{"compound": "MoF6* + B* -> MoF5* + BF* on Mo (110)", "method": "optB88-vdW//rev-vdW-DF2", "remark": "this method puts whole depositions too far uphill; an adsorbed state has a lower form, perhaps behind a barrier", "reaction energy (each species adsorbed separately) [eV]": -2.16}
{"compound": "reaction Ru(cymene)* → Ru* + cymene* on Ru(10-11)", "system": "cymene: p-cymene", "method": "rev-vdW-DF2", "remark": "this method puts whole depositions too far uphill", "reaction energy (each species adsorbed separately) [eV]": -0.30}
{"compound": "reaction CH2NH2* → CH2NH* + H* on Si-terminated ZrSi2(021) (axes c < a < b)", "method": "rev-vdW-DF2", "remark": "not checked against measurements", "reaction energy (each species adsorbed separately) [eV]": 0.05}
{"compound": "dissociation step *COH → *OH + *C on the (110) facet of IrAl terminated by both Al and Ir", "method": "r2SCAN+rVV10//rev-vdW-DF2", "remark": "not checked against measurements", "reaction energy (each species adsorbed separately) [eV]": 0.37}
{"compound": "reaction CH2NH* → CH2* + NH* on Si-terminated MnP-type RhSi(011) (axes b < a < c)", "method": "optB88-vdW//rev-vdW-DF2", "remark": "not checked against measurements", "reaction energy (each species adsorbed separately) [eV]": 0.62}
{"compound": "β-Mo2N(001) surface reaction Mo(NH2)Cl4(ad) + H(ad) → Mo(NH2)Cl3(ad) + HCl(ad) (Mo/N termination)", "method": "optB88-vdW//rev-vdW-DF2", "remark": "this method puts whole depositions too far uphill", "reaction energy (each species adsorbed separately) [eV]": 1.26}
{"compound": "bare TiN(100)", "system": "reaction [C4H9S]* + WF6 → F* + [C4H9S]WF5 at a full inhibitor layer of butanethiol (bound by BuSH → C4H9S* + ½ H2; 5.6 per nm²), less one molecule per cell,, 1.78 nm² cell", "method": "r2SCAN+rVV10", "remark": "not checked against measurements; other bonds change too; the reference layer relaxed to a lower form", "reaction energy (from the separated reactants to the separated products) [eV]": 0.45}
{"compound": "amorphous SiO2 with 4.1 OH per nm²", "system": "reaction Si(OH)(OtBu)3 → C12H27O4Si* + H* (by O-H scission, opening one of the surface's Si-O bonds; Si(OH)(OtBu)3 = tris(tert-butoxy)(hydroxy)silane), 1.45 nm² cell", "method": "rev-vdW-DF2//r2SCAN+rVV10", "remark": "not checked against measurements; one patch of a glass that a learned potential made; the slab has a lower form", "reaction energy (from the separated reactants to the adsorbed products, with the surface annealed) [eV]": -1.40}
{"compound": "bare Al2O3(0001) (α phase)", "system": "reaction HfCl3* → HfCl2* + Cl* (further dissociation; following HfCl4 → HfCl3* + Cl*; the grafted Hf is bonded to three O of the surface), surface supercell of 1.37 nm²", "method": "HSE06-D3(BJ)//r2SCAN+rVV10", "remark": "not checked against measurements; the initial surface has a lower form", "reaction energy [eV]": 1.21, "reaction energy (to the product, at the best site found) [eV]": -0.42}
{"compound": "surface reaction Cu(CF3C(O)CC(CF3)O)(ads) → Cu(ads) + CF3C(O)CC(CF3)O(ads) on θ-CuAl2(001), Al-terminated", "method": "optB88-vdW//rev-vdW-DF2", "remark": "this method puts whole depositions too far uphill; the surface itself rearranges", "reaction energy (each species adsorbed separately) [eV]": -0.38}
{"compound": "reaction Ta((CH3)3CN)(N(CH3)2)* → Ta((CH3)3CN)* + N(CH3)2* on Si-terminated TaSi2(10-12)", "method": "RPBE//rev-vdW-DF2", "remark": "this method puts whole depositions too far uphill", "reaction energy (each species adsorbed separately) [eV]": 0.60}
{"compound": "CHNC(CH3)NC* + O* -> CNC(CH3)NC* + OH* on Rh (111)", "method": "RPBE//rev-vdW-DF2", "remark": "not checked against measurements", "reaction energy (each species adsorbed separately) [eV]": -0.15}
{"compound": "SiCl2CH2CHCH2* dissociation to CH2CHCH2* + SiCl2* on NiSi2(111)-Si", "method": "RPBE//rev-vdW-DF2", "remark": "not checked against measurements", "reaction energy (each species adsorbed separately) [eV]": 0.42}
{"compound": "reaction of Rh(CH3CH(CH2)CH3)(PF3)2* with H* to form Rh(PF3)2* and CH3CH(CH3)CH3* on Al/Rh-terminated RhAl(110)", "method": "rev-vdW-DF2", "remark": "this method puts whole depositions too far uphill", "reaction energy (each species adsorbed separately) [eV]": -0.83}
{"compound": "hydroxylated monoclinic ZrO2 (-111) surface with a bridging OH density of 4.5 nm⁻²", "system": "reaction O-H* + butanal → O-(butanal·H)*, supercell area of 1.33 nm²", "method": "rev-vdW-DF2//r2SCAN+rVV10", "remark": "not checked against measurements", "reaction energy (from the separated reactants to the adsorbed products) [eV]": -0.49}
{"compound": "reaction HCl* → Cl* + H* on Ni/Si-terminated NiSi(111) precovered with 2.6 Si per nm²", "system": "A = 1.16 nm²", "method": "rev-vdW-DF2", "remark": "not checked against measurements", "reaction energy (each species adsorbed separately) [eV]": -1.32}
{"compound": "*COOH → *COH + *O over Ir(211)", "method": "r2SCAN+rVV10//rev-vdW-DF2", "remark": "not checked against measurements", "reaction energy (each species adsorbed separately) [eV]": -0.18}
{"compound": "reaction MoCl2* + H* → MoCl* + HCl* on Mo/Si-terminated tetragonal MoSi2(110)", "method": "optB88-vdW//rev-vdW-DF2", "remark": "this method puts whole depositions too far uphill", "reaction energy (each species adsorbed separately) [eV]": 1.75}
{"compound": "Si(100)-(2×1), with one H on each dimer atom", "system": "reaction Si-H* + Hf(MeCp)2Me(OMe) → Si-Hf(MeCp)2(OMe)* + CH4 (Hf(MeCp)2Me(OMe) = methoxo(methyl)bis(methylcyclopentadienyl)hafnium), 1.18 nm² cell", "method": "rev-vdW-DF2//r2SCAN+rVV10", "remark": "not checked against measurements", "reaction energy (from the separated reactants to the separated products) [eV]": -1.06}
{"compound": "the reaction SiH2Cl2* → SiHCl2* + H* on Ru/Si-terminated CsCl-type RuSi(110)", "method": "r2SCAN+rVV10//rev-vdW-DF2", "remark": "not checked against measurements", "reaction energy (each species adsorbed separately) [eV]": 0.00}
{"compound": "dissociation step *CCN → *CN + *C on the (110) facet of CoAl terminated by both Al and Co", "method": "optB88-vdW//rev-vdW-DF2", "remark": "not checked against measurements", "reaction energy (each species adsorbed separately) [eV]": -0.49}
{"compound": "bare (111) face of copper", "system": "reaction Si(nPr)Cl3 → SiC3H7Cl2* + Cl* (Si(nPr)Cl3 = trichloro(propyl)silane), supercell area of 0.88 nm²", "method": "r2SCAN+rVV10", "remark": "not checked against measurements", "reaction energy (from the separated reactants to the adsorbed products) [eV]": -1.48}
{"compound": "the reaction Ir(acac)3* → Ir(acac)2* + acac* on Si-terminated IrSi(011) (axes b < a < c)", "system": "acac: acetylacetonate", "method": "r2SCAN+rVV10//rev-vdW-DF2", "remark": "this method puts whole depositions too far uphill", "reaction energy (each species adsorbed separately) [eV]": -3.69}
{"compound": "reaction Al(N(CH3)2)3F* → Al(N(CH3)2)2F* + N(CH3)2* on Al-terminated γ-TiAl(110)", "method": "RPBE//rev-vdW-DF2", "remark": "this method puts whole depositions too far uphill", "reaction energy (each species adsorbed separately) [eV]": -0.74}